compound  space group  system  theory  remark  ΔH_f [eV atom⁻¹]  experiment
NbV4Mo  F-43m  -  PET-OMAD-S (machine-learned potential)  -  -0.01  -
Sb4NCl  P3m1  -  SevenNet-0 (machine-learned potential)  doubtful: it includes the strain energy of another functional's geometry  0.17  -
HfSiO4  P-3m1  -  DFT-PBE  -  -2.90  HfSiO4 (hafnon (zircon structure), I41/amd): formation enthalpy -2050.6 kJ/mol (298 K, drop solution calorimetry)
CeB3C3  R3m  -  DFT-PBEsol  -  -0.09  -
ordered AgAl0.5Ga0.5Te2  I-4  -  WC  doubtful: it includes the strain energy of another functional's geometry  -0.26  -
ordered SnS0.5Se1.5  P-3m1  P-3m1 chemical order, 25% hetero-pairs  PBE+D3(BJ)  -  -0.41  -
delta1-MoN  -  -  optB88-vdW  -  -0.72  MoN (phase not stated): formation enthalpy -70 kJ/mol, or -0.363 eV/atom
RhCo  P3m1  -  DFT-r2SCAN  doubtful: it includes the strain energy of another functional's geometry  0.06  -
Au2B3  P63/mmc  -  MS2  doubtful: it includes the strain energy of another functional's geometry  0.69  -
Pb2AlNbO6  P4/mmm  -  DFT (LDA)  -  -2.53  -
InSbSTe2  -  sheet  DFT-PBE  -  -0.22  -
TaZrTi2N4  C2/m  -  DFT-r2SCAN  -  -1.70  -